Calculated properties

AuIn3 (space group Pmmn), (100) surface, 10.4 Å film / PET-OMat-S (machine-learned potential) / specific surface energy: 0.46 J m-2
K4OBr2 (space group I4/mmm), (100) surface, 10.2 Å film / r2SCAN+D4 / specific surface energy: 0.24 J m-2
MnFe2Ni3 (space group Amm2, orthorhombic), (110) surface, thickness t = 6.1 Å / PBEsol / specific surface energy: 2.69 J m-2
CoNiW2P4 (space group P-3m1, trigonal), (11-20) surface, thickness t = 8.2 Å / HISS (remark: doubtful: it includes the strain energy of another functional's geometry) / specific surface energy: 2.67 J m-2
Cu2InSn (space group Pmmn, orthorhombic), (001) surface, thickness t = 7.1 Å / HSE06 (remark: doubtful: it includes the strain energy of another functional's geometry) / specific surface energy: 0.82 J m-2
YRu4P2 (space group P42/mnm, tetragonal), (001) surface, thickness t = 5.6 Å / PET-MAD-S 1.6 (machine-learned potential) / specific surface energy: 2.38 J m-2
dimolybdenum carbide (space group P-31m, trigonal), (10-10) surface, thickness t = 9.0 Å / PET-OMAD-S (machine-learned potential) / specific surface energy: 3.34 J m-2
Pb3SnO6 (space group R-3), (11-20) surface, 11.9 Å film / PBEsol (remark: doubtful: this method may have relaxed the cell to another structure than the given one) / specific surface energy: 0.80 J m-2